compound	space group	case	functional	result
Bi₂RuFeO₆	Pmm2	-	MACE-MPA-0 (machine-learned potential)	V/N 15 A^3/atom
MoReS2Se2	Cm	+1.6% biaxial strain in the (100) plane	PBE+D3(BJ)	longest Mo–neighbour distance in the first coordination sphere 2.584 angstrom; perpendicular strain ε⊥ along the (100) normal -1.216 %